First-principles data

Within harmonic transition-state theory on rev-vdW-DF2, the H-elimination step cyclo[CH2CH2CH2CH2CH2CH]* → cyclo[CH2CH2CH2CH2CHCH]* + H* on an Cu(111) slab (remark: this method missed its lab check on barriers) is found to have a log10(k_f/s⁻¹) at 200 °C of 6.0, a log10(k_f/s⁻¹) at 300 °C of 7.3, a log10(k_f/s⁻¹) at 400 °C of 8.3 and a log10 of the reverse rate constant in s⁻¹ at 300 °C, per site at unit coverages of 4.9.
Within HSE06 on r²SCAN geometries, a Ga atom (bonded to 6 O; to 5 O without the defect; 3.53 Å from the defect) at interstitial H (charge -1; as a hydroxyl; nearest metals Ga at 2.4 Å, Ga at 2.4 Å, Ga at 2.4 Å, Ga at 2.5 Å and Ga at 2.8 Å) in non-crystalline In–Ga–Zn oxide with [In]:[Ga]:[Zn] = 1:4:1 (remark: such values missed their lab check; a learned potential made the glass; it may ionize in a larger cell; metals trap two of the electrons, and in HSE06 such forms are almost never as stable as charge +1) is found to have a ⁷¹Ga quadrupolar coupling constant C_Q of -15.2 MHz.
the O-site F dopant in amorphous InGaZnO (In/Ga/Zn = 1/1/4) (Fermi level at the conduction band minimum, against ½F2 and ½O2) was studied in HSE06 (relaxed in HSE06) (remark: a learned potential made the glass; not checked against measurements; some of its traps are shallow in r2SCAN, and may ionise in a larger cell), where its σ(E_f) over sites, q = -1 equals 0.45 eV.
Within DD-PBE0 on HSE06 geometries, the P-O pair (P_Si–O_N) in beta-silicon nitride (charge -1, spin 1/2, on the N site with 3 Si at a mean 1.73 Å, about C1 symmetry, nucleus: Si with 4 N at 1.73 to 1.75 Å, 2.88 Å from the atom with the most spin) (remark: this charge is never the stable one; the isotropic part lacks core polarization) is found to have a Fermi-contact hyperfine coupling a for silicon-29 of -29.1 MHz and an A_dip(²⁹Si) (A∥ = A_iso + 2A_dip) of -2.09 MHz.
Within r²SCAN, an In atom (neighbours O at 2.09, 2.10, 2.15, 2.23 and 2.47 Å; nearest metal Ga at 3.27 Å; 4.6 Å from the defect) at an O vacancy (charge +1; the missing O was bonded to 4 Ga; nearest metals Ga at 1.9 Å, Ga at 2.1 Å, Ga at 2.4 Å, Ga at 2.4 Å and Ga at 3.2 Å) in a-In-Ga-O (cation ratio In:Ga = 1:5) (remark: a learned potential made the glass; this form is never the stable one in HSE06) is found to have a s-projected atomic spin population (PAW sphere) of 0.003 electrons, a p component of the local spin magnetization in the PAW sphere of 0.002 electrons and a d contribution to the atomic spin moment inside the PAW sphere of 0.000 electrons.
Within PBEsol + Boltzmann transport with a constant mean free path, B2 LiTl (r2SCAN structure) (remark: the same calculation in r2SCAN missed its lab check) is found to have an ordinary R_H (295 K, B → 0) of -0.139 ×10⁻¹⁰ m³/C.
Within r²SCAN ΔSCF on r²SCAN+rVV10 geometries, a C atom (bonded to 3 H and C) of intact adsorbed EtCOOH on clean C54 TiSi2(001) surface (coverage 0.64 per nm²) (remark: its lab check passed, but had no case like this; the thin slab distorts; the surface is metastable, as it has a lower form; a bond of the surface opens) is found to have a binding energy of the C 1s photoemission line (zero at the Fermi level, calibrated using one measured line) of 285.40 eV.
The reaction Si-O + H2O → Si-OH + H-O of one molecule with one Si-O bond in non-crystalline SiOₓ of composition x = 1.5 (Si44O66 cell) (mean over 3 typical bonds) was studied in r²SCAN on r²SCAN+rVV10 geometries (remark: the same calculation in r2SCAN+rVV10 missed its lab check on reaction energies; the glass is a bond-switching model; at some sites the attacked bond doesn't fully break), where its Δ_rE relative to the infinitely separated molecule and glass, negative if exoergic equals 0.67 eV.
iron-doped tetragonal Hf0.5Zr0.5O2 (space group P42/nmc) with Fe on 18.8% of its cation sites and compensating vacancies on 4.69% of its O sites (stress-free, one quasi-random Hf13Zr13Fe6O61 cell) was studied in LDA (remark: not checked against measurements; the tetragonal cell is distorted, and is tetragonal only on average), where its shortest pseudocubic lattice parameter equals 5.010 Å, its length of the middle pseudocubic axis equals 5.021 Å and its longest edge of the pseudocubic cell equals 5.077 Å.
Within r²SCAN+rVV10, adsorbed Co cluster of size n = 4 on Ir(111) (lowest form found, unreacted with the surface) (remark: this method missed its lab check) is found to have an island binding energy per atom with respect to well-separated adatoms (> 0 if bound) of 0.25 eV, a dissociation energy for loss of one atom as an isolated adatom of 0.33 eV, a cohesive energy per atom of the adsorbed cluster, including its bonding to the surface, vs. free atoms (positive = bound) of 4.33 eV and an energy to split into supported clusters of 2 and 2 atoms of 0.84 eV.
An I atom (bonded to 2 Ru of the surface) of reacted SiH2I2 (split into SiH (on Ru), H (on Ru), I (on Ru) and I (on Al and Ru)) on bare RuAl(110) (coverage 1.00 per nm²) was studied in r²SCAN on r²SCAN+rVV10 geometries (remark: other products may be lower), where its ground-state q_Bader(I) equals -0.25 e, its I Bader charge (core-hole state, incl. hole charge) equals 0.03 e and its increase in the adsorbate's Bader electron population with the core hole (an overestimate of the charge transfer) equals 0.81.
Within PBEsol ΔSCF on r²SCAN geometries, an O atom (bonded to 1 Ti at 1.70 Å and 1 Mg at 1.96 Å with an angle of 127°; bonded to the added Mg; 2.0 Å into the monoclinic HfO2(010) from the electrode's outer plane) at Mg on Hf's site (3.2 Å into the monoclinic HfO2(010) from the electrode's outer plane) in a stack of m-HfO2(010) with TiN(001) top and bottom electrodes and 3.7 additional O atoms per nm² (remark: atoms' shifts narrowly missed their lab check; one small model of the interface) is found to have an O 1s chemical shift relative to the same atom in the absence of the defect of -0.51 eV, an O 1s core-level shift in the initial-state approximation, with respect to the same atom in the absence of the defect of -0.47 eV and a final-state relaxation contribution to the O 1s BE shift vs. the same atom with no defect of -0.04 eV.
An O atom (bonded to 2 In and 1 Ga; 3.40 Å from the defect) at an O vacancy (charge 0; the missing O was bonded to 2 In and 2 Zn; nearest metals Zn at 1.7 Å, In at 1.7 Å, In at 2.3 Å, Zn at 3.0 Å and Ga at 3.5 Å) in non-crystalline In–Ga–Zn oxide with [In]:[Ga]:[Zn] = 1:1:2 was studied in LAK on r²SCAN geometries (remark: such values missed their lab check; a learned potential made the glass; the structure isn't a minimum in HSE06), where its nuclear quadrupole coupling constant C_Q of ¹⁷O equals 3.06 MHz.
Pt3Al [I4/mcm] (r2SCAN structure) was studied in GGA-PBEsol (remark: the lattice has imaginary phonons at 295 K in one or more functionals), where its G/A (ballistic) across (001) equals 0.504 ×10¹⁵ S/m², its G/A (ballistic) across (100) equals 0.586 ×10¹⁵ S/m², its G/A (ballistic) across (110) equals 0.612 ×10¹⁵ S/m², its G/A (ballistic) across (101) equals 0.582 ×10¹⁵ S/m² and its G/A (ballistic) across (111) equals 0.597 ×10¹⁵ S/m².
Within PBEsol on HSE06 geometries, a Ni interstitial defect (Ni_i) in m-hafnia (charge +3, spin 1/2, about C1 symmetry, nucleus: Ni with 4 O at 1.83 Å and 2 Hf at 2.56 to 2.61 Å, part of the defect and with the most spin) (remark: transition-metal guests' couplings missed their lab check; the orbital term is left out, and may be large) is found to have a b(⁶¹Ni) (A∥ = a_iso + 2b) of -51.3 MHz.
Randomly placed F atoms on C sites in TaC (tantalum carbide) [Fm-3m] (2.9 per 100 lattice sites, or 6% of the C sites) was studied in LDA on PBEsol geometries, where its DOS at E_F equals 0.31 states/(eV atom).